Calculated properties

- Mg2Pd3Au4 (C2/m): DFT-r2SCAN resistivity times mean free path along worst axis 13.6 ×10⁻¹⁶ Ω m²